Compound & Case & Method & Remark & Ti 2p3/2 BE (vs. EF, one-point calibration to experiment) [eV] \\
\hline
bare TiSi2 (001) substrate (C54 phase) & surface Ti atom (bonded to 5 Si, and to Cl of the adsorbate; 0.1 Å above the adsorbate-free surface's top heavy atom) beside adsorbed atomic Cl, surface concentration Γ = 0.64 nm⁻² & PBEsol ΔSCF on r²SCAN+rVV10 geometries & its lab check passed, but had no case like this; the thin slab distorts; the surface is metastable, as it has a lower form; includes a rearrangement of the slab; its calibration, in a metal, may not carry over; a bond of the surface opens & 454.09 \\